Calculated properties

HSE06 predicts that C_i in zinc-blende ZnS (space group F-43m) (remark: a lower state may be missing; a charge may not be stable; the host's gap may be too narrow; this method missed its lab check) has a (3+/2+) charge transition level above the VBM of 0.50 eV, a (3+/2+) charge transition level below the CBM of 2.88 eV, a (2+/+) charge transition level above the VBM of 0.68 eV and a (2+/+) charge transition level below the CBM of 2.70 eV.

r²SCAN predicts that Si_P in gallium phosphide (in its lowest form at each charge) (remark: not checked against measurements) has a (0/−) charge transition level above the VBM of 0.05 eV, a ∂(ε(0/-1) − E_VBM)/∂P of -2 meV/GPa and a ∂(E_CBM − ε(0/-1))/∂P of -18 meV/GPa. Experimentally, GaP (F-43m) has a defect level above the valence band of 0.203 eV (for Si, acceptor, P site, optical or Hall).

r2SCAN with HSE06 band edges predicts that B_O in zircon-type ZrSiO4 (remark: an unsure finite-size correction; the host's gap may be too narrow) has a (5+/3+) charge transition level above the VBM of 2.68 eV and a (5+/3+) charge transition level below the CBM of 3.77 eV.

DD-r2SCAN gives Be on Si's site next to interstitial F in 4H-SiC (space group P63mc) (in its lowest form at each charge) (remark: not checked against measurements) a (0/−) charge transition level above the VBM of 1.28 eV, a ∂(ε(0/-1) − E_VBM)/∂P of -4 meV/GPa and a ∂(E_CBM − ε(0/-1))/∂P of 7 meV/GPa.

HSE06 predicts that Li_Be in alpha-beryllium oxide (net spin 1 μB at charge 0 and 0 μB at charge -1) has a (0/−) charge transition level above the VBM of 0.88 eV and a (0/−) charge transition level below the CBM of 8.68 eV.

HSE06 gives Zn_i in ordered In0.5Al0.5P (space group P-4m2) (remark: a lower state may be missing; a less sure level; may be too deep; this method missed its lab check) a (2+/+) charge transition level above the VBM of 1.51 eV, a (2+/+) charge transition level below the CBM of 0.75 eV, a (+/0) charge transition level above the VBM of 1.95 eV and a (+/0) charge transition level below the CBM of 0.31 eV.

DD-r2SCAN gives Ti on B's site in BN (space group F-43m) (net spin 0 μB at charge +1 and 1 μB at charge 0) a (+/0) charge transition level above the VBM of 3.58 eV and a (+/0) charge transition level below the CBM of 3.10 eV.

DD-RSH-CAM gives interstitial Au in MgZnO2 (space group Pmc21) (an ordered alloy) (remark: a lower state may be missing; spin-orbit coupling matters here, and is left out; less sure for a partly filled d or f shell; a charge may not be stable; the host's gap may be too wide; this method missed its lab check) a (3+/2+) charge transition level above the VBM of 1.14 eV, a (3+/2+) charge transition level below the CBM of 4.59 eV, a (2+/+) charge transition level above the VBM of 1.27 eV and a (2+/+) charge transition level below the CBM of 4.46 eV.

HSEsol gives Al on Si's site next to Al on Si's site in α-quartz SiO2 (space group P3221) (in its lowest form at each charge) (remark: not checked against measurements) a (0/−) charge transition level above the VBM of 1.31 eV, a ∂(ε(0/-1) − E_VBM)/∂P of -33 meV/GPa and a ∂(E_CBM − ε(0/-1))/∂P of 137 meV/GPa.

HSE06 gives Sb on Al's site in Ga3AlP4 (space group P-43m) (an ordered alloy) a (2+/+) charge transition level above the VBM of 1.23 eV, a (2+/+) charge transition level below the CBM of 1.06 eV, a (+/0) charge transition level above the VBM of 1.57 eV and a (+/0) charge transition level below the CBM of 0.71 eV.

HSE06 predicts that Cr_i in ordered Ga0.25Al0.75P (space group P-43m) (an ordered alloy) (remark: a lower state may be missing; a less sure level; less sure for a partly filled d or f shell; a charge may not be stable; this method missed its lab check) has a (2+/+) charge transition level above the VBM of 0.15 eV and a (2+/+) charge transition level below the CBM of 2.15 eV.

DD-RSH-CAM gives W_i in rutile magnesium fluoride (space group P42/mnm) (remark: a lower state may be missing; spin-orbit coupling matters here, and is left out; less sure for a partly filled d or f shell; a charge may not be stable; the host's gap may be too wide; this method missed its lab check) a (3+/2+) charge transition level above the VBM of 9.87 eV, a (3+/2+) charge transition level below the CBM of 4.35 eV, a (2+/+) charge transition level above the VBM of 9.88 eV and a (2+/+) charge transition level below the CBM of 4.34 eV.

HSE06 predicts that the Ca_Hf–W_Hf pair in monoclinic hafnium oxide (in its lowest form at each charge) (remark: not checked against measurements) has a (0/−) charge transition level above the VBM of 3.33 eV, a ∂(ε(0/-1) − E_VBM)/∂P of 10 meV/GPa and a ∂(E_CBM − ε(0/-1))/∂P of -9 meV/GPa.

G0W0@r2SCAN + r2SCAN relaxation energies predicts that Au_La in rhombohedral lanthanum aluminate (remark: spin-orbit coupling matters here, and is left out; less sure for a partly filled d or f shell; r2SCAN misplaces the host's 4f levels; the host's gap may be too narrow; not converged with the cell's size; not checked against measurements) has a (2−/3−) charge transition level above the VBM of 5.10 eV.

r²SCAN predicts that a-InGaZnO4 (cooled at 270 K/ps) with interstitial O (at a site where it rests at charge 0 as a peroxide ion, with O bonded to Ga at 2.05 Å, and O bonded to Zn at 1.98 Å, In at 2.28 Å, In at 2.29 Å) (remark: a learned potential made the glass; not checked against measurements, and a related check on crystals missed; a single hole may be bound too weakly; one site in one model; includes a lasting rearrangement of the glass; a lower form of another sort isn't counted) has a (−/2−) charge transition level above the VBM of 0.22 eV.

HSE06 predicts that the Ga_As–Si_As pair in gallium arsenide (in its lowest form at each charge) (remark: the spin is unsure) has a (+/0) charge transition level above the VBM of 0.10 eV, a ∂(ε(+1/0) − E_VBM)/∂P of -12 meV/GPa and a ∂(E_CBM − ε(+1/0))/∂P of 129 meV/GPa.

r²SCAN predicts that the Si_Al–H_i pair in corundum (alumina) (net spin 1 μB at charge +1 and 0 μB at charge 0, in a metastable form at charge +1) (remark: one charge is never the lowest (negative U); this method missed its lab check) has a (+/0) charge transition level above the VBM of 3.33 eV and a (+/0) charge transition level below the CBM of 3.82 eV.

HSE06 predicts that Ru_i in ordered GeSe0.75S0.25 (space group P-1) (an ordered alloy) (remark: a lower state may be missing; less sure for a partly filled d or f shell; a charge may not be stable; this method missed its lab check) has a (2+/+) charge transition level above the VBM of 0.60 eV, a (2+/+) charge transition level below the CBM of 0.86 eV, a (+/0) charge transition level above the VBM of 0.65 eV, a (+/0) charge transition level below the CBM of 0.81 eV, a (0/−) charge transition level above the VBM of 0.83 eV and a (0/−) charge transition level below the CBM of 0.63 eV.

DD-RSH-CAM predicts that Si_i in CuAu-ordered Ga0.5Al0.5As (an ordered alloy) (remark: a lower state may be missing; a charge may not be stable; this method missed its lab check) has a (0/2−) charge transition level above the VBM of 1.83 eV and a (0/2−) charge transition level below the CBM of 0.18 eV.

HSE06 gives Ir_Ti in rutile titanium dioxide (space group P42/mnm) (net spin 1 μB at charge 0 and 0 μB at charge -1) (remark: depends on the cell's size) a (0/−) charge transition level above the VBM of 1.88 eV and a (0/−) charge transition level below the CBM of 1.54 eV.

HSE06 gives the Ca_Al–Mg_Al pair in aluminum nitride (in its lowest form at each charge) (remark: the spin is unsure; its two charges lie on unlike sites or axes; not checked against measurements) a (+/0) charge transition level above the VBM of 0.36 eV, a ∂(ε(+1/0) − E_VBM)/∂P of -1 meV/GPa and a ∂(E_CBM − ε(+1/0))/∂P of 44 meV/GPa.

HISS gives Ta_i in beta-silicon nitride (net spin 2 μB at charge +3 and 3 μB at charge +2) (remark: this method missed its lab check) a (3+/2+) charge transition level above the VBM of 1.14 eV and a (3+/2+) charge transition level below the CBM of 5.48 eV.

HSE06 on r2SCAN geometries gives an additional calcium atom in an amorphous SiOCN matrix containing 11% hydrogen (mean over cells' lowest sites) (remark: not checked against measurements; the glass is a bond-switching model; a charge between them is left out, as it didn't stay on the guest) a (2+/0) charge transition level above the VBM of 2.90 eV.

G0W0@r2SCAN + r2SCAN relaxation energies predicts that Sr_Al in luzonite-type Ga0.75Al0.25As (an ordered alloy) (remark: a lower state may be missing; not converged with the cell's size; not checked against measurements) has a (0/−) charge transition level above the VBM of 0.47 eV.

HISS gives Hg_Ge in rutile germanium dioxide (space group P42/mnm) (net spin 1 μB at charge -1 and 0 μB at charge -2) (remark: this method missed its lab check) a (−/2−) charge transition level above the VBM of 2.90 eV and a (−/2−) charge transition level below the CBM of 2.14 eV.

r2SCAN+rVV10 gives interstitial B inside the layer in free-standing monolayer InSe (remark: such values missed their lab check) a (2+/+) charge transition level above the VBM of -0.62 eV, a (2+/+) charge transition level below the CBM of 2.70 eV and a vacuum-referenced (+2/+1) charge transition level of -6.89 eV.

G0W0@r2SCAN + r2SCAN relaxation energies predicts that Pt_Si in silicon carbodiimide nitride (space group Aea2) (remark: spin-orbit coupling matters here, and is left out; less sure for a partly filled d or f shell; the host's gap may be too narrow; not converged with the cell's size; not checked against measurements) has a (+/0) charge transition level above the VBM of 1.31 eV and a (0/−) charge transition level above the VBM of 2.68 eV.

HSE06 on r2SCAN geometries gives interstitial Cr in a-SiCN:H with 39 at.% H (mean over cells' lowest sites) (remark: not checked against measurements; the glass is a bond-switching model) a (2+/+) charge transition level above the VBM of 1.53 eV and a (+/0) charge transition level above the VBM of 2.05 eV.

DD-r2SCAN predicts that the C_Ge–S_Ge pair in germanium (in its lowest form at each charge) has a (+/0) charge transition level above the VBM of 0.20 eV, a ∂(ε(+1/0) − E_VBM)/∂P of -5 meV/GPa and a ∂(E_CBM − ε(+1/0))/∂P of 53 meV/GPa.

G0W0@r2SCAN + r2SCAN relaxation energies gives C_i in ordered In0.25Al0.75As (space group P-43m) (an ordered alloy) (remark: a charge may not be stable; a lower state may be missing; not converged with the cell's size; not checked against measurements) a (−/2−) charge transition level above the VBM of 2.26 eV.

HISS predicts that Zn_Hf in ordered Hf0.5Zr0.5O2 (space group Pc) (net spin 1 μB at charge -1 and 0 μB at charge -2) (remark: one charge is never the lowest (negative U); this method missed its lab check) has a (−/2−) charge transition level above the VBM of 1.60 eV and a (−/2−) charge transition level below the CBM of 4.89 eV.

HSE06 predicts that the Al_C–Sn_C pair in diamond (carbon) (in its lowest form at each charge) (remark: the pair may not be bound) has a (0/−) charge transition level above the VBM of 3.57 eV, a ∂(ε(0/-1) − E_VBM)/∂P of 6 meV/GPa and a ∂(E_CBM − ε(0/-1))/∂P of 0 meV/GPa.